First-principles data

Cs8TeSe3 in I4/mmm, #139 by r2SCAN meta-GGA -> G-modulus 5 GPa, modulus of elasticity 13 GPa
Ta15CrC16 in Im-3m, #229, double counting: fixed, bands: pbesol, kelvin: 600 by PBEsol+DMFT at 600 K with a fixed double counting -> relative DMFT spectral weight of the magnetic ions at the poorer gap edge (taken as 0 for no gap or a gap set by a wide band) 0.00 %
ScAuSi in F-43m, #216 by r2SCANh -> ΔH_f -0.76 eV per atom
Ni3Fe2CrO7F in Imma, #74 by r2SCAN+U -> volume 10.5 A^3/atom
Cu4SiO6 in C222, #21 by r2SCAN+U -> E(lowest non-altermagnetic order) − E(lowest altermagnetic order) -7.0 meV per magnetic atom
TiB4O8 in Pnma, #62 by HSE06 hybrid DFT -> volume 8.2 A^3/atom
FeSnSe3 in Cccm, #66 by r2SCAN+rVV10 -> volume 24.9 A^3/atom
MgPtIn in P63/mmc, #194 by r2SCAN meta-GGA -> density ρ 10.05 g/cm^3, E_hull (compound itself excluded from the hull) 70 meV atom⁻¹, cohesive energy (E_coh) 3.88 eV per atom, total density of states (TDOS) at E_F 0.29 per eV per atom
Rh2ZrS5 in P-1, #2 by r2SCAN+rVV10 -> ΔH_f -0.94 eV per atom
AuBS2 in I-42d, #122 by r2SCAN meta-GGA -> ΔH_f -0.13 eV per atom
Au4MoO4 in P-42m by r2SCAN meta-GGA -> volume 15.9 A^3/atom
LuGa3O6 in Pna21, #33 by r2SCAN meta-GGA -> theoretical minimum direct band gap 3.21 eV
BeCrN2 in R3m by HSE06 hybrid DFT -> theoretical E_g 1.01 eV
Mo6AgC in Cm, #8 by r2SCAN meta-GGA -> density ρ 9.82 g/cm^3, E_hull (compound itself excluded from the hull) 70 meV atom⁻¹, cohesive energy (E_coh) 5.51 eV per atom, total density of states (TDOS) at E_F 0.50 per eV per atom
scheelite zirconium orthogermanate (114) surface by r2SCAN meta-GGA -> specific surface energy 1.32 J m⁻²
Sc4PtSi4 in C2/m, (10-1) surface by r2SCAN meta-GGA -> vacuum work function 3.40 eV
Al2Mo4O9 in C2/m by r2SCAN+U -> G-modulus 64 GPa, modulus of elasticity 170 GPa
AcCrGe3 in P63/mmc, #194 by r2SCAN meta-GGA -> G-modulus 50 GPa, modulus of elasticity 121 GPa
Fe4GeO8 in P-6m2, #187 by r2SCAN+U, by a search for non-collinear orders -> net magnetic moment (non-collinear calculation) 0.00 μB per formula unit
Be7Si2O11 in Pna21 by r2SCAN meta-GGA -> ΔH_f -2.93 eV per atom
Cu2Zn3O4 in Pca21, #29 by r2SCAN meta-GGA -> density ρ 5.97 g/cm^3, E_hull (compound itself excluded from the hull) 38 meV atom⁻¹, cohesive energy (E_coh) 3.84 eV per atom, total density of states (TDOS) at E_F 0.02 per eV per atom
Li3Ag2Al5S10 in I-4, #82 by r2SCANh -> net magnetic moment μ 0.00 Bohr magnetons per atom
BaSnSb2S6 in P21/m, #11 by r2SCAN meta-GGA -> net magnetic moment μ 0.00 Bohr magnetons per atom
Ti3ZnC2 in P63/mmc, #194 by r2SCAN meta-GGA -> ΔH_f -0.77 eV per atom